Simulation summary

We ran r²SCAN+SOC on InAsS (P2$_1$/m, no. 11) (under uniaxial strain of +2.4% in the [100] direction) and found that its energy relative to the unstrained cell is -0.086 meV/atom and its uniaxial stress, positive in tension is 0.138 GPa.